Relaxed structures from a DFT study of Al on Hf's site next to Ta on Hf's site in HfO2 (Pca21)

They can include metastable forms, forms that only their symmetry keeps from distorting, and reference structures, such as a clean host or a free molecule. Many lattices were held, and may come from another functional. Learned potentials proposed many of the starting structures, and made any amorphous part.

A supercell with the defect (1 Al, 46 Hf, 96 O and 1 Ta atoms, charge +1, net moment 1 μB), relaxed in HSE06:
144
Lattice="-5.2461 -10.0602 5.0588 -5.2461 5.0301 -10.1176 5.2461 -5.0301 -10.1176" pbc="T T T"
Hf -0.189 -1.176 -17.693
O -1.424 -4.841 -16.454
O -1.466 0.182 -16.42
O -0.721 -2.168 -15.89
Hf -2.454 -6.201 -15.175
Hf 0.152 -3.844 -15.169
Hf -2.472 -1.173 -15.153
O -3.838 -5.211 -13.916
O -1.215 -4.85 -13.914
O -3.799 -0.136 -13.899
O -1.196 0.185 -13.889
O -4.543 -7.883 -13.358
O -1.906 -7.22 -13.386
O 0.704 -2.856 -13.367
O -4.53 -2.836 -13.382
O -1.917 -2.17 -13.361
Hf -2.805 -8.879 -12.623
Hf -5.44 -6.213 -12.63
Hf -0.183 -6.214 -12.637
Hf -2.803 -3.857 -12.635
Hf 2.453 -3.847 -12.628
Hf -0.167 -1.172 -12.626
Hf -2.775 1.194 -12.612
O -4.059 -10.247 -11.367
O -1.425 -9.893 -11.375
O -4.057 -5.21 -11.384
O 1.211 -5.22 -11.369
O -1.415 -4.852 -11.388
O 3.833 -4.836 -11.37
O -4.029 -0.194 -11.377
O -1.411 0.184 -11.358
O -0.72 -7.219 -10.867
O 1.907 -2.836 -10.861
O -5.974 -2.178 -10.899
O -3.351 -7.882 -10.838
O -5.998 -7.222 -10.834
O -3.328 -2.868 -10.822
O -0.709 -2.171 -10.832
O -3.328 2.18 -10.822
Hf -2.463 -11.24 -10.104
Hf -5.087 -8.886 -10.094
Hf 0.174 -8.88 -10.112
Hf -2.45 -6.209 -10.104
Hf 2.796 -6.197 -10.098
Hf 0.171 -3.86 -10.118
Hf -5.096 -3.843 -10.125
Hf -2.456 -1.182 -10.106
Hf -5.061 1.181 -10.112
O -1.214 -9.885 -8.852
O -3.85 -5.227 -8.854
O -6.466 -4.834 -8.853
O -1.206 -4.832 -8.86
O -6.462 0.187 -8.889
O -3.826 -10.247 -8.842
O 1.407 -5.219 -8.811
O 4.031 -4.843 -8.837
O -3.828 -0.185 -8.841
O -1.197 0.191 -8.843
O 0.723 -2.832 -8.361
O -1.91 -12.237 -8.308
O -4.533 -7.887 -8.292
O 0.694 -7.884 -8.309
O -7.161 -7.192 -8.304
O -1.898 -7.229 -8.35
O 3.33 -7.207 -8.308
O -4.548 -2.851 -8.313
O -7.162 -2.167 -8.332
O -1.894 -2.171 -8.286
O -4.534 2.167 -8.292
Hf -0.172 -11.236 -7.577
Hf -2.776 -8.887 -7.605
Hf 2.432 -8.883 -7.597
Hf -5.427 -6.196 -7.585
Hf -2.815 -3.859 -7.618
Hf -8.043 -3.845 -7.576
Hf -5.428 -1.162 -7.594
Hf -0.141 -1.171 -7.631
Hf -2.799 1.161 -7.559
Hf -0.174 -6.181 -7.543
Hf 2.378 -3.849 -7.522
O -1.638 -5.074 -6.44
O -4.033 -10.184 -6.308
O 1.21 -10.239 -6.328
O -1.418 -9.861 -6.314
O -9.281 -5.214 -6.309
O -4.086 -5.214 -6.292
O -6.669 -4.837 -6.318
O -4.052 -0.189 -6.307
O -1.411 0.047 -6.306
O 1.08 -5.118 -6.243
O -0.712 -12.223 -5.761
O 1.881 -7.854 -5.809
O -3.3 -7.774 -5.752
O -5.961 -7.21 -5.787
O -3.235 -2.862 -5.785
O -8.581 -2.848 -5.784
O -0.577 -2.49 -5.754
O -5.935 -2.175 -5.794
O -3.324 2.15 -5.766
O -0.748 -7.202 -5.726
O 1.801 -2.828 -5.698
Ta -2.438 -6.182 -5.083
Hf -5.079 -3.848 -5.053
Hf 0.164 -13.919 -5.039
Hf -2.451 -11.238 -5.038
Hf -5.094 -8.871 -5.042
Hf 0.173 -8.894 -5.047
Hf -7.694 -6.195 -5.042
Hf -2.501 -1.158 -4.989
Al 0.41 -3.894 -4.821
O -1.096 -4.836 -3.979
O -3.837 -10.232 -3.784
O -1.218 -9.862 -3.781
O -9.067 -5.208 -3.78
O -3.725 -5.227 -3.844
O -6.409 -4.865 -3.791
O -3.843 -0.186 -3.784
O -1.21 0.175 -3.792
O -1.929 -7.147 -3.323
O -4.517 -2.861 -3.273
O -1.944 -12.23 -3.219
O -4.532 -7.882 -3.249
O -7.163 -7.218 -3.245
O 0.699 -2.878 -3.226
O -1.916 -2.148 -3.229
Hf -0.15 -6.159 -2.584
Hf -2.789 -8.86 -2.524
Hf -5.428 -6.227 -2.501
Hf -2.767 -3.835 -2.54
Hf -0.157 -1.191 -2.506
O -4.056 -10.253 -1.263
O -1.431 -9.872 -1.26
O -4.035 -5.21 -1.293
O -1.395 -4.839 -1.334
O -3.341 -7.882 -0.733
O -5.976 -7.243 -0.74
O -3.325 -2.861 -0.731
O -0.707 -2.169 -0.702
Hf -2.463 -11.221 0.022
Hf -5.073 -8.895 0.021
Hf -2.442 -6.195 -0.022
O -3.839 -5.22 1.247
O -3.84 -10.243 1.276
O -4.542 -7.885 1.804
